DFT results

When adsorbed Ti(CH3)Cl3 on the Al-terminated (110) surface of Al3Ti at a preadsorbed Al coverage of 17.1 atoms nm⁻² (surface cell area 1.4 nm²) is calculated with RPBE//rev-vdW-DF2 (remark: the same calculation in rev-vdW-DF2 missed its lab check on clean surfaces), the adsorption energy, with more negative values meaning stronger binding is 0.22 eV. We ran rev-vdW-DF2 on HCHO adsorbed on N-terminated ε-TaN(10-11) (remark: this method missed its lab check) and found that its adsorption energy, with more negative values meaning stronger binding is -3.20 eV and its reaction energy to form it from the gases CH4, H2O and H2 is -0.86 eV. We ran r²SCAN+rVV10//rev-vdW-DF2 on adsorbed RuCl2(CO)3 on the Al-terminated (100) surface of RuAl at a preadsorbed Al coverage of 14.9 atoms nm⁻² (surface cell area 1.07 nm²) (remark: the same calculation in rev-vdW-DF2 missed its lab check on clean surfaces; it may split as it lands; the layer is metastable) and found that its adsorption energy, with more negative values meaning stronger binding is -5.03 eV. We ran RPBE//rev-vdW-DF2 on Ru(hfac)2(CO)2 adsorbed on Ru(0001) precovered with 5.0 O per nm² (1.59 nm² cell, hfac: hexafluoroacetylacetonate) (remark: the same calculation in rev-vdW-DF2 missed its lab check on clean surfaces) and found that its adsorption energy, with more negative values meaning stronger binding is 1.62 eV and its change in E_ads with respect to the pristine surface (positive = less strongly bound) is 0.59 eV.